DFT results

Formula, Space group, System, Method, Remark, Result, expt.
Si3GeO8, No. 5, -, rigid-ion Morse (force field), -, volume per atom 14.5 Å³ per atom, -
GaAlIn3P5, No. 8, -, DFT-PBEsol, -, volume per atom 23.2 Å³ per atom, -
orthorhombic thallium iodide, -, -, DFT (LDA), -, computed band gap Eg 1.89 eV, band gap 2.79 eV
GaBBi2, P3m1, -, DFT-PBEsol, -, average DOS within approximately ±0.4 eV of the Fermi level 0.243 states/eV per atom, -
Mg4Se3Te, No. 8, -, DFT-PBEsol, -, volume per atom 27.8 Å³ per atom, -
B20 rhodium germanide, -, "neutral germanium vacancy (V_Ge), 32-atom host supercell", DFT-PBEsol, -, average DOS within approximately ±0.4 eV of the Fermi level 0.506 states/eV per atom, -
VAlSe2Te2, No. 6, "sheet, 1 layer thick", DFT (LDA), doubtful, spin polarization near the Fermi level 36.07 %, -
Si2GeC, P-4m2, -, DFT-PBE, -, average DOS within approximately ±0.4 eV of the Fermi level 0.199 states/eV per atom, -
SnSi2Ge3(100) slab, No. 119, "6.1 Å slab, dangling bonds saturated with H", DFT-PBE, doubtful: it includes the strain energy of another functional's geometry, E_surf with the bulk solid and H2 molecules as reference states 0.275 J m⁻², -
diindium pentatelluride, No. 36, "sheet, 1 layer thick", PBE0@PBE, -, E_vac − E_CBM 3.35 eV, -
SnGe4CSi14, P1, -, MACE-MPA-0 (machine-learned potential), -, ΔEf 0.10 eV atom⁻¹, -
CuPt-ordered Ga2AsSb, No. 160, "neutral antimony vacancy (V_Sb), 52-atom host supercell, chemical potentials taken from the elemental phases", PET-MAD-S 1.6 (machine-learned potential), -, defect formation energy 2.74 eV, -